Relaxed structures from a DFT study of Mn substituting for Ru at the coincidence interface of RuAl(110) with Si-terminated 3C-SiC(111)

They can include metastable forms and reference structures, such as a clean host or a free molecule. Learned potentials proposed many of the starting structures, and made any amorphous part.

A slab (Al78C80MnRu77Si80, net moment 15.8 μB), relaxed in r2SCAN with the first 66 atoms held:
316
Lattice="-8.9482 8.4365 0 -5.9655 -12.6547 0 0 0 33.66" pbc="T T F"
Si -3.815 -3.89 14.043
Si -0.074 -0.059 14.044
Si -10.504 2.497 14.022
Si -5.266 -9.76 14.102
Si -7.515 -7.658 14.121
Si -4.512 -6.818 14.068
Si -9.772 -5.571 14.098
Si -6.78 -4.674 14.054
Si -11.979 -3.455 14.092
Si -9.026 -2.583 14.074
Si -6.049 -1.75 14.074
Si -3.044 -0.958 14.117
Si -11.249 -0.465 14.066
Si -8.294 0.38 14.081
Si -5.274 1.254 14.079
Si -2.323 2.077 14.072
Si -7.533 3.328 14.097
Si -4.564 4.195 14.066
Si -9.776 5.386 14.07
Si -6.815 6.277 14.053
C -4.012 -8.504 14.644
C -8.513 -4.281 14.636
C -10.742 -2.168 14.622
C -6.299 4.602 14.642
C -7.003 -9.369 14.675
C -9.242 -7.257 14.709
C -3.278 -5.556 14.661
C -11.516 -5.171 14.701
C -5.529 -3.414 14.696
C -2.553 -2.675 14.686
C -7.768 -1.312 14.749
C -4.812 -0.457 14.726
C -10.011 0.809 14.672
C -7.011 1.589 14.706
C -4.04 2.533 14.726
C -9.258 3.713 14.658
C -8.579 6.693 14.696
C -6.235 -6.356 14.803
C -13.73 -3.068 14.751
C -1.851 0.372 14.762
Ru -6.372 -0.106 16.366
Ru -6.388 -4.475 16.504
Ru -9.369 -4.341 16.546
Ru -3.488 -0.151 16.487
Ru -0.463 -0.214 16.475
Ru -9.481 -8.559 16.567
Ru -6.478 -8.618 16.611
Ru -12.351 -4.352 16.628
Ru -3.326 -4.41 16.563
Ru -9.439 -0.077 16.608
Al -11.008 1.851 16.601
Al -7.975 -6.51 16.725
Al -10.937 -6.439 16.668
Al -4.968 -2.362 16.663
Al -13.923 -2.303 16.742
Al -2.024 -2.256 16.685
Al -10.909 -2.214 16.676
Al -7.884 -2.237 16.699
Ru -12.575 -0.149 16.739
Al -7.847 1.945 16.654
Al -4.851 2.02 16.721
Ru -6.439 4.141 16.685
Al -7.944 6.161 16.658
Al -7.885 -10.7 16.758
Al -4.991 -6.472 16.762
Ru -9.382 3.953 16.754
Si -5.338 -9.701 6.504
Si -7.564 -7.611 6.519
Si -4.591 -6.765 6.51
Si -9.779 -5.51 6.52
Si -6.808 -4.667 6.521
Si -3.834 -3.812 6.505
Si -9.023 -2.555 6.514
Si -6.063 -1.706 6.511
Si -3.094 -0.865 6.515
Si -11.295 -0.419 6.507
Si -0.131 -0.042 6.513
Si -8.303 0.4 6.506
Si -5.321 1.243 6.515
Si -2.344 2.081 6.515
Si -10.543 2.509 6.501
Si -7.565 3.346 6.508
Si -4.574 4.193 6.519
Si -9.809 5.456 6.513
Si -6.838 6.286 6.514
Si -12.04 -3.395 6.851
C -7.062 -9.308 7.13
C -4.079 -8.464 7.121
C -9.297 -7.198 7.138
C -6.317 -6.359 7.139
C -3.332 -5.513 7.108
C -11.534 -5.098 7.105
C -8.546 -4.247 7.134
C -5.566 -3.402 7.125
C -13.781 -2.98 7.093
C -2.586 -2.558 7.128
C -10.78 -2.133 7.095
C -7.798 -1.291 7.132
C -4.82 -0.448 7.135
C -1.841 0.392 7.14
C -10.038 0.814 7.122
C -7.056 1.657 7.125
C -4.071 2.502 7.135
C -9.296 3.766 7.12
C -6.311 4.609 7.123
C -8.556 6.716 7.133
Si -7.054 -9.307 9.032
Si -4.072 -8.467 9.028
Si -9.287 -7.205 9.039
Si -6.307 -6.364 9.038
Si -3.326 -5.52 9.012
Si -8.535 -4.254 9.041
Si -5.557 -3.409 9.026
Si -2.583 -2.567 9.027
Si -7.787 -1.297 9.032
Si -4.814 -0.454 9.035
Si -1.84 0.384 9.039
Si -10.035 0.813 9.023
Si -7.051 1.653 9.026
Si -4.067 2.498 9.037
Si -9.293 3.757 9.021
Si -6.312 4.599 9.026
Si -8.555 6.705 9.037
Si -11.528 -5.102 9.067
Si -13.776 -2.983 9.06
Si -10.773 -2.138 9.063
C -6.555 -11.005 9.649
C -11.028 -6.79 9.648
C -5.056 -5.104 9.639
C -13.27 -4.681 9.648
C -2.078 -4.262 9.636
C -12.514 -1.73 9.646
C -9.524 -0.883 9.638
C -11.771 1.224 9.634
C -8.784 2.065 9.641
C -5.801 2.912 9.646
C -8.043 5.013 9.647
C -8.781 -8.895 9.661
C -5.802 -8.06 9.658
C -8.041 -5.947 9.662
C -10.274 -3.838 9.66
C -7.288 -2.992 9.652
C -4.313 -2.146 9.654
C -1.337 -1.307 9.659
C -6.545 -0.036 9.657
C -3.565 0.803 9.664
Si -5.049 -5.112 11.533
Si -2.075 -4.269 11.533
Si -9.524 -0.885 11.546
Si -11.764 1.212 11.535
Si -8.776 2.057 11.541
Si -5.797 2.916 11.546
Si -8.044 5.001 11.55
Si -6.545 -11.003 11.556
Si -8.778 -8.89 11.566
Si -5.79 -8.066 11.565
Si -11.029 -6.794 11.555
Si -8.032 -5.955 11.564
Si -13.264 -4.684 11.553
Si -10.27 -3.843 11.575
Si -7.284 -2.996 11.551
Si -4.31 -2.156 11.552
Si -12.502 -1.734 11.561
Si -1.335 -1.32 11.559
Si -6.543 -0.034 11.559
Si -3.561 0.801 11.565
C -3.81 -3.849 12.146
C -11.251 -0.473 12.144
C -10.515 2.471 12.134
C -5.283 -9.77 12.176
C -7.514 -7.635 12.196
C -4.548 -6.798 12.163
C -9.774 -5.544 12.182
C -6.776 -4.695 12.159
C -12.014 -3.436 12.172
C -9.008 -2.576 12.166
C -6.039 -1.73 12.176
C -3.068 -0.897 12.201
C -0.092 -0.045 12.161
C -8.276 0.367 12.167
C -5.286 1.23 12.178
C -2.311 2.06 12.175
C -7.527 3.307 12.17
C -4.55 4.177 12.154
C -9.775 5.423 12.16
C -6.809 6.278 12.155
Ru -6.446 -10.721 18.744
Al -7.958 -8.582 18.705
Ru -12.398 -6.48 18.742
Ru -3.459 -6.503 18.74
Ru -9.441 -6.444 18.727
Al -13.896 -4.379 18.743
Al -7.912 -4.359 18.679
Al -4.938 -4.377 18.68
Ru -9.408 -2.261 18.697
Ru -6.423 -2.258 18.67
Ru -12.411 -2.238 18.727
Ru -3.475 -2.238 18.7
Al -10.878 -0.156 18.735
Al -4.966 -0.154 18.696
Al -1.937 -0.174 18.718
Al -7.911 -0.147 18.703
Ru -3.438 1.927 18.744
Ru -9.437 1.999 18.669
Ru -6.419 1.954 18.694
Ru -9.422 6.145 18.677
Al -5.02 -8.593 18.825
Ru -6.463 -6.475 18.766
Al -10.939 -4.347 18.76
Al -10.989 4.078 18.793
Al -7.883 4.07 18.833
Al -4.902 4.068 18.751
Ru -9.412 -8.589 20.841
Al -10.91 -6.475 20.848
Ru -9.413 -4.358 20.835
Ru -6.44 -4.361 20.814
Ru -3.489 -4.368 20.842
Al -13.9 -2.26 20.848
Al -10.908 -2.256 20.829
Al -7.917 -2.25 20.826
Al -4.964 -2.251 20.836
Al -1.967 -2.271 20.823
Ru -3.443 -0.161 20.816
Ru -0.474 -0.165 20.838
Ru -9.425 -0.138 20.807
Ru -6.44 -0.148 20.813
Al -10.91 1.967 20.833
Al -7.928 1.96 20.825
Ru -9.428 4.066 20.848
Al -7.932 6.165 20.833
Al -7.928 -10.712 20.86
Ru -6.472 -8.594 20.867
Al -7.951 -6.468 20.851
Al -4.954 -6.484 20.855
Ru -12.412 -4.372 20.85
Ru -12.399 -0.146 20.858
Al -4.951 1.949 20.851
Ru -6.417 4.058 20.863
Al -4.956 -8.586 22.949
Al -13.9 -4.373 22.95
Al -10.91 -4.366 22.943
Al -7.924 -4.356 22.944
Ru -9.423 -2.26 22.944
Ru -3.458 -2.268 22.945
Al -4.91 -0.153 22.891
Al -7.968 -0.148 22.889
Ru -9.424 1.963 22.946
Al -10.921 4.065 22.941
Al -7.924 4.057 22.949
Ru -6.439 -10.704 22.964
Al -7.94 -8.589 22.969
Ru -12.405 -6.479 22.952
Ru -9.425 -6.474 22.964
Ru -6.448 -6.476 22.954
Ru -3.459 -6.478 22.96
Al -4.968 -4.361 22.951
Ru -12.403 -2.257 22.953
Ru -6.443 -2.21 23
Al -1.978 -0.156 22.956
Al -10.897 -0.147 22.954
Ru -6.439 1.911 23.002
Ru -3.457 1.959 22.957
Al -4.94 4.06 22.962
Ru -9.423 6.172 22.953
Ru -12.406 -4.363 25.043
Ru -3.447 -4.397 25.044
Ru -0.47 -0.154 25.043
Ru -12.413 -0.148 25.04
Ru -9.435 4.095 25.045
Al -7.938 -10.702 25.059
Ru -9.409 -8.56 25.064
Ru -6.438 -8.593 25.052
Al -10.935 -6.487 25.061
Al -7.913 -6.469 25.063
Al -4.968 -6.478 25.054
Ru -9.439 -4.396 25.05
Ru -6.444 -4.357 25.051
Al -13.896 -2.261 25.052
Al -10.907 -2.255 25.05
Al -7.994 -2.318 25.059
Al -4.891 -2.318 25.058
Al -1.982 -2.247 25.056
Ru -9.365 -0.154 25.053
Mn -6.441 -0.153 25.134
Ru -3.517 -0.15 25.057
Al -10.899 1.945 25.057
Al -7.993 2.015 25.059
Al -4.887 2.016 25.065
Ru -6.44 4.056 25.051
Al -7.918 6.177 25.053
Al -7.913 -8.57 27.146
Al -4.943 -8.577 27.13
Ru -9.425 -6.479 27.147
Ru -3.487 -6.45 27.141
Al -13.9 -4.378 27.125
Al -10.932 -4.388 27.136
Al -7.921 -4.323 27.134
Al -4.977 -4.309 27.128
Ru -12.414 -2.267 27.148
Ru -6.444 -2.105 27.065
Al -1.939 -0.165 27.123
Al -10.941 -0.136 27.12
Ru -6.44 1.797 27.065
Al -7.905 4.007 27.128
Al -4.965 4.018 27.137
Al -10.915 4.068 27.142
Ru -9.394 6.149 27.142
Ru -6.428 -10.688 27.153
Ru -12.409 -6.499 27.168
Ru -6.439 -6.457 27.172
Ru -9.475 -2.274 27.167
Ru -3.423 -2.271 27.169
Ru -9.459 1.969 27.168
Ru -3.406 1.97 27.173
Al -8.08 -0.156 27.275
Al -4.804 -0.149 27.277

A slab (Al78C80MnRu77Si80, net moment 22.1 μB), relaxed in r2SCAN with the first 66 atoms held:
316
Lattice="-8.9482 8.4365 0 -5.9655 -12.6547 0 0 0 33.66" pbc="T T F"
Si -3.815 -3.89 14.043
Si -0.074 -0.059 14.044
Si -10.504 2.497 14.022
Si -5.266 -9.76 14.102
Si -7.515 -7.658 14.121
Si -4.512 -6.818 14.068
Si -9.772 -5.571 14.098
Si -6.78 -4.674 14.054
Si -11.979 -3.455 14.092
Si -9.026 -2.583 14.074
Si -6.049 -1.75 14.074
Si -3.044 -0.958 14.117
Si -11.249 -0.465 14.066
Si -8.294 0.38 14.081
Si -5.274 1.254 14.079
Si -2.323 2.077 14.072
Si -7.533 3.328 14.097
Si -4.564 4.195 14.066
Si -9.776 5.386 14.07
Si -6.815 6.277 14.053
C -4.012 -8.504 14.644
C -8.513 -4.281 14.636
C -10.742 -2.168 14.622
C -6.299 4.602 14.642
C -7.003 -9.369 14.675
C -9.242 -7.257 14.709
C -3.278 -5.556 14.661
C -11.516 -5.171 14.701
C -5.529 -3.414 14.696
C -2.553 -2.675 14.686
C -7.768 -1.312 14.749
C -4.812 -0.457 14.726
C -10.011 0.809 14.672
C -7.011 1.589 14.706
C -4.04 2.533 14.726
C -9.258 3.713 14.658
C -8.579 6.693 14.696
C -6.235 -6.356 14.803
C -13.73 -3.068 14.751
C -1.851 0.372 14.762
Ru -6.372 -0.106 16.366
Ru -6.388 -4.475 16.504
Ru -9.369 -4.341 16.546
Ru -3.488 -0.151 16.487
Ru -0.463 -0.214 16.475
Ru -9.481 -8.559 16.567
Ru -6.478 -8.618 16.611
Ru -12.351 -4.352 16.628
Ru -3.326 -4.41 16.563
Ru -9.439 -0.077 16.608
Al -11.008 1.851 16.601
Al -7.975 -6.51 16.725
Al -10.937 -6.439 16.668
Al -4.968 -2.362 16.663
Al -13.923 -2.303 16.742
Al -2.024 -2.256 16.685
Al -10.909 -2.214 16.676
Al -7.884 -2.237 16.699
Ru -12.575 -0.149 16.739
Al -7.847 1.945 16.654
Al -4.851 2.02 16.721
Ru -6.439 4.141 16.685
Al -7.944 6.161 16.658
Al -7.885 -10.7 16.758
Al -4.991 -6.472 16.762
Ru -9.382 3.953 16.754
Si -5.339 -9.698 6.506
Si -7.563 -7.614 6.516
Si -4.584 -6.766 6.508
Si -9.772 -5.516 6.517
Si -6.808 -4.664 6.516
Si -3.834 -3.817 6.505
Si -9.021 -2.558 6.513
Si -6.063 -1.708 6.511
Si -3.092 -0.867 6.513
Si -11.297 -0.417 6.505
Si -0.132 -0.043 6.512
Si -8.303 0.399 6.507
Si -5.321 1.244 6.513
Si -2.345 2.087 6.515
Si -10.546 2.509 6.502
Si -7.563 3.347 6.508
Si -4.578 4.192 6.517
Si -9.808 5.454 6.509
Si -6.838 6.282 6.513
Si -12.038 -3.395 6.849
C -7.061 -9.309 7.135
C -4.078 -8.465 7.126
C -9.296 -7.202 7.14
C -6.314 -6.358 7.133
C -3.33 -5.513 7.117
C -11.532 -5.099 7.1
C -8.545 -4.248 7.138
C -5.564 -3.402 7.128
C -13.779 -2.98 7.09
C -2.586 -2.559 7.128
C -10.779 -2.133 7.093
C -7.797 -1.292 7.132
C -4.819 -0.448 7.133
C -1.842 0.394 7.137
C -10.039 0.814 7.122
C -7.056 1.657 7.125
C -4.073 2.503 7.138
C -9.296 3.764 7.121
C -6.313 4.609 7.131
C -8.556 6.716 7.134
Si -7.054 -9.308 9.035
Si -4.073 -8.467 9.031
Si -9.286 -7.206 9.04
Si -6.306 -6.364 9.035
Si -3.326 -5.519 9.017
Si -8.535 -4.254 9.043
Si -5.557 -3.408 9.028
Si -2.583 -2.567 9.027
Si -7.787 -1.298 9.031
Si -4.814 -0.454 9.033
Si -1.84 0.385 9.036
Si -10.036 0.813 9.023
Si -7.051 1.653 9.026
Si -4.067 2.498 9.039
Si -9.293 3.756 9.022
Si -6.313 4.6 9.03
Si -8.556 6.705 9.037
Si -11.527 -5.102 9.063
Si -13.775 -2.983 9.058
Si -10.773 -2.138 9.061
C -6.554 -11.006 9.648
C -11.027 -6.79 9.648
C -5.057 -5.104 9.64
C -13.269 -4.681 9.646
C -2.077 -4.261 9.637
C -12.514 -1.731 9.645
C -9.524 -0.883 9.638
C -11.771 1.224 9.636
C -8.784 2.065 9.641
C -5.802 2.912 9.648
C -8.044 5.014 9.648
C -8.781 -8.896 9.663
C -5.802 -8.059 9.659
C -8.041 -5.947 9.661
C -10.275 -3.838 9.659
C -7.288 -2.992 9.653
C -4.312 -2.146 9.653
C -1.337 -1.307 9.658
C -6.544 -0.036 9.657
C -3.565 0.803 9.663
Si -5.049 -5.112 11.534
Si -2.075 -4.268 11.533
Si -9.524 -0.886 11.546
Si -11.764 1.212 11.536
Si -8.776 2.057 11.541
Si -5.797 2.916 11.547
Si -6.544 -11.003 11.556
Si -8.778 -8.89 11.567
Si -5.79 -8.066 11.566
Si -11.028 -6.793 11.555
Si -8.032 -5.955 11.563
Si -13.264 -4.684 11.552
Si -10.27 -3.843 11.575
Si -7.284 -2.996 11.551
Si -4.31 -2.155 11.552
Si -12.502 -1.735 11.56
Si -1.335 -1.32 11.558
Si -6.543 -0.034 11.558
Si -3.561 0.801 11.564
Si -8.044 5.002 11.55
C -3.81 -3.849 12.146
C -11.251 -0.473 12.144
C -10.515 2.471 12.134
C -5.283 -9.77 12.176
C -7.514 -7.635 12.196
C -4.548 -6.798 12.164
C -9.773 -5.543 12.182
C -6.776 -4.696 12.16
C -12.014 -3.437 12.172
C -9.008 -2.576 12.165
C -6.039 -1.73 12.176
C -3.068 -0.897 12.2
C -0.092 -0.046 12.161
C -8.276 0.367 12.166
C -5.286 1.23 12.178
C -2.311 2.06 12.175
C -7.527 3.307 12.17
C -4.55 4.178 12.154
C -9.775 5.424 12.16
C -6.808 6.278 12.154
Ru -6.449 -10.723 18.744
Al -7.959 -8.583 18.707
Ru -12.399 -6.478 18.741
Ru -3.46 -6.503 18.742
Ru -9.44 -6.444 18.727
Al -13.897 -4.378 18.741
Al -7.915 -4.359 18.679
Al -4.936 -4.379 18.679
Ru -9.409 -2.264 18.697
Ru -6.423 -2.258 18.671
Ru -12.409 -2.237 18.723
Ru -3.475 -2.24 18.696
Al -10.871 -0.156 18.744
Al -4.961 -0.155 18.698
Al -1.945 -0.174 18.73
Al -7.913 -0.148 18.705
Ru -3.438 1.927 18.741
Ru -9.438 2 18.664
Ru -6.418 1.952 18.695
Ru -9.422 6.147 18.677
Al -5.023 -8.594 18.826
Ru -6.464 -6.478 18.767
Al -10.939 -4.347 18.76
Al -10.99 4.078 18.791
Al -7.882 4.072 18.831
Al -4.9 4.069 18.75
Ru -9.41 -8.587 20.844
Al -10.908 -6.475 20.847
Ru -12.412 -4.372 20.849
Ru -9.416 -4.358 20.836
Ru -6.44 -4.362 20.812
Ru -3.485 -4.37 20.844
Al -13.892 -2.259 20.837
Al -10.909 -2.255 20.829
Al -7.923 -2.255 20.818
Al -4.954 -2.256 20.826
Al -1.974 -2.266 20.819
Ru -3.46 -0.164 20.837
Ru -0.473 -0.165 20.836
Ru -9.413 -0.144 20.825
Ru -6.437 -0.15 20.816
Al -10.906 1.961 20.832
Al -7.944 1.961 20.802
Al -4.936 1.951 20.845
Ru -9.432 4.065 20.845
Al -7.931 6.165 20.834
Al -7.938 -10.717 20.862
Ru -6.477 -8.595 20.872
Al -7.952 -6.469 20.854
Al -4.955 -6.486 20.858
Ru -12.4 -0.145 20.854
Ru -6.414 4.058 20.862
Ru -6.421 -10.701 22.942
Al -4.951 -8.58 22.95
Al -13.897 -4.38 22.948
Al -10.913 -4.366 22.944
Al -7.926 -4.365 22.939
Al -4.963 -4.375 22.947
Ru -9.425 -2.259 22.946
Ru -6.436 -2.261 22.95
Al -7.93 -0.158 22.935
Al -10.908 -0.15 22.943
Ru -6.461 1.956 22.927
Al -10.916 4.063 22.943
Al -7.936 4.074 22.941
Ru -9.437 6.174 22.942
Al -7.953 -8.593 22.988
Ru -12.397 -6.48 22.951
Ru -9.424 -6.472 22.967
Ru -6.453 -6.477 22.963
Ru -3.45 -6.478 22.957
Ru -12.407 -2.259 22.959
Ru -3.462 -2.27 22.95
Al -4.941 -0.151 22.954
Al -1.981 -0.152 22.957
Ru -9.417 1.956 22.954
Ru -3.459 1.954 22.972
Al -4.926 4.063 22.971
Al -7.874 -10.697 24.993
Ru -6.436 -8.578 25.048
Ru -12.408 -4.367 25.041
Ru -9.428 -4.369 25.035
Ru -6.443 -4.37 25.043
Ru -3.451 -4.37 25.032
Ru -9.423 -0.156 25.036
Ru -6.445 -0.166 25.035
Ru -0.475 -0.159 25.035
Ru -12.405 -0.148 25.041
Al -5.013 1.951 24.986
Ru -9.419 4.064 25.04
Ru -6.445 4.072 25.035
Al -7.934 6.176 25.031
Al -10.918 -6.479 25.072
Al -7.939 -6.48 25.082
Al -4.946 -6.474 25.056
Al -13.908 -2.257 25.076
Al -10.92 -2.26 25.065
Al -7.938 -2.265 25.051
Al -4.945 -2.263 25.069
Al -1.967 -2.262 25.061
Ru -3.458 -0.112 25.136
Al -10.903 1.956 25.065
Al -7.92 1.951 25.069
Ru -9.429 -8.635 25.152
Al -4.957 -8.583 27.131
Ru -3.45 -6.48 27.146
Al -10.93 -4.356 27.128
Al -7.959 -4.385 27.131
Al -4.921 -4.356 27.126
Al -13.925 -4.324 27.123
Ru -9.427 -2.261 27.148
Al -5.032 -0.268 27.142
Al -10.912 -0.153 27.121
Al -7.922 -0.158 27.123
Al -1.874 -0.248 27.141
Al -7.907 4.023 27.123
Al -10.901 4.054 27.125
Al -5.05 4.167 27.148
Ru -9.375 6.136 27.146
Ru -6.544 -10.682 27.158
Al -7.851 -8.47 27.154
Ru -9.446 -6.457 27.174
Ru -12.462 -6.437 27.15
Ru -6.404 -6.428 27.164
Ru -6.477 -2.311 27.157
Ru -3.44 -2.281 27.164
Ru -12.419 -2.248 27.161
Ru -9.409 1.945 27.158
Ru -6.34 1.941 27.152
Mn -3.462 1.958 27.198
